Simulation summary

Formula; System; Functional; Remark; √(C33^D/ρ) [km s⁻¹]
wurtzite ZnO with Na on 4.17% of the cation sites and Ga on 4.17% of the cation sites; stress-free, one quasi-random Zn44Na2Ga2O48 cell; r²SCAN+rVV10; not checked against measurements; 6.41
Zr-doped wurtzite Al0.75Sc0.25N with Zr on 6.25% of cation sites and charge-compensating vacancies on 2.08% of cation sites; (0001) film, equibiaxial strain +3%, one SQS realization, cell contents Al32Sc12Zr3N48; r²SCAN+rVV10; not checked against measurements; 7.94
wurtzite ZnO with Ca on 8.33% of the cation sites; stress-free, one quasi-random Zn44Ca4O48 cell; DFT (PBEsol); not checked against measurements; 6.13
wurtzite GaN with 16.7% Mg and 16.7% Ti on the cation sublattice; (0001) film, equibiaxial strain 0%, one SQS realization, cell contents Ga32Mg8Ti8N48; r²SCAN+rVV10; not checked against measurements; 7.67
wurtzite AlN with 8.33% Mg and 8.33% Sn on the cation sublattice; 0 GPa, Al40Mg4Sn4N48 quasirandom supercell, single configuration; hybrid DFT (HSE06); -; 9.96
wurtzite GaN with 8.33% Zn and 8.33% Si on the cation sublattice; (0001) film, equibiaxial strain -2%, one SQS realization, cell contents Ga40Zn4Si4N48; DFT (r2SCAN); not checked against measurements; 8.45
wurtzite ZnO with Mg on 33.3% of the cation sites; (0001) film at +3% biaxial strain, one quasi-random Zn32Mg16O48 cell; DFT-LDA; not checked against measurements; 6.11
wurtzite Al0.67Sc0.33N with Be on 18.8% of the cation sites and compensating vacancies on 6.25% of the N sites; stress-free, one quasi-random Al23Sc16Be9N45 cell; DFT (r2SCAN); -; 8.43
wurtzite GaN with Nd on 8.33% of the cation sites; stress-free, one quasi-random Ga44Nd4N48 cell; hybrid DFT (HSE06); not checked against measurements; 7.43
wurtzite-type ZnO; (0001) thin film under -2% biaxial strain; DFT (r2SCAN); not checked against measurements; 6.88
Al0.67Sc0.33N (wurtzite), La content 8.33% of cation sites; (0001) film, equibiaxial strain -3%, one SQS realization, cell contents Al28Sc16La4N48; DFT-LDA; not checked against measurements; 8.32
GaN (wurtzite), La content 33.3% of cation sites; 0 GPa, Ga32La16N48 quasirandom supercell, single configuration; DFT-LDA; not checked against measurements; 5.85
AlN (wurtzite), Sc content 8.33% of cation sites; (0001) film, equibiaxial strain +3%, one SQS realization, cell contents Al44Sc4N48; DFT-LDA; not checked against measurements; 9.55
wurtzite BeO with Zn on 16.7% of the cation sites; stress-free, one quasi-random Be40Zn8O48 cell; DFT-LDA; not checked against measurements; 10.50
wurtzite AlN with 16.7% Mg and 16.7% Zr on the cation sublattice; 0 GPa, Al32Mg8Zr8N48 quasirandom supercell, single configuration; DFT (PBEsol); -; 8.38
boron-doped wurtzite AlN (16.7% of cation sites) with dopants only in alternate basal planes; unstrained Al40B8N48 supercell; DFT-LDA; -; 11.40
GaN (wurtzite), Y content 8.33% of cation sites; 0 GPa, Ga44Y4N48 quasirandom supercell, single configuration; DFT (r2SCAN); not checked against measurements; 7.55
wurtzite GaN with 12.5% Mg and 4.17% Mo on the cation sublattice; 0 GPa, Ga40Mg6Mo2N48 quasirandom supercell, single configuration; r²SCAN+rVV10; not checked against measurements; 7.68
GaN (wurtzite), B content 16.7% of cation sites; (0001) film, equibiaxial strain 0%, one SQS realization, cell contents Ga40B8N48; DFT (r2SCAN); not checked against measurements; 8.20
wurtzite AlN with 12.5% B and 12.5% Y on the cation sublattice; 0 GPa, Al36B6Y6N48 quasirandom supercell, single configuration; hybrid DFT (HSE06); -; 9.19
wurtzite Al0.75Sc0.25N with Ga on 33.3% of the cation sites; stress-free, one quasi-random Al20Ga16Sc12N48 cell; hybrid DFT (HSE06); -; 8.34
Ti/C co-substituted wurtzite Al0.67Sc0.33N (2.08% of cation sites Ti, 2.08% of anion sites C); 0 GPa, Al31Sc16TiCN47 quasirandom supercell, single configuration; DFT (PBEsol); -; 8.37
AlN (wurtzite), Y content 8.33% of cation sites; 0 GPa, Al44Y4N48 quasirandom supercell, single configuration; DFT (PBEsol); -; 9.78
wurtzite AlN with Gd on 33.3% of the cation sites; (0001) film at -2% biaxial strain, one quasi-random Al32Gd16N48 cell; DFT (r2SCAN); not checked against measurements; 7.07
Al0.83Sc0.17N (wurtzite), Ga content 16.7% of cation sites; 0 GPa, Al32Sc8Ga8N48 quasirandom supercell, single configuration; DFT (PBEsol); -; 8.99
GaN (wurtzite), Sc content 50% of cation sites; (0001) film, equibiaxial strain -3%, one SQS realization, cell contents Ga24Sc24N48; DFT (r2SCAN); not checked against measurements; 7.29
wurtzite AlN with Gd on 8.33% of the cation sites; (0001) film at -2% biaxial strain, one quasi-random Al44Gd4N48 cell; r²SCAN+rVV10; not checked against measurements; 9.91
wurtzite AlN with 16.7% Ca and 16.7% Hf on the cation sublattice; (0001) film, equibiaxial strain -2%, one SQS realization, cell contents Al32Ca8Hf8N48; DFT (PBEsol); not checked against measurements; 7.44
Al0.75Sc0.25N (wurtzite), Y content 16.7% of cation sites; (0001) film, equibiaxial strain 0%, one SQS realization, cell contents Al28Sc12Y8N48; DFT (PBEsol); not checked against measurements; 7.75
wurtzite AlN with 16.7% Zn and 16.7% Zr on the cation sublattice; (0001) film, equibiaxial strain +2%, one SQS realization, cell contents Al32Zn8Zr8N48; DFT (r2SCAN); not checked against measurements; 8.13
wurtzite ZnO with Ca on 4.17% of the cation sites; stress-free, one quasi-random Zn46Ca2O48 cell; DFT-LDA; not checked against measurements; 6.46
wurtzite-type AlN; (0001) thin film under -1% biaxial strain; DFT (PBEsol); not checked against measurements; 11.09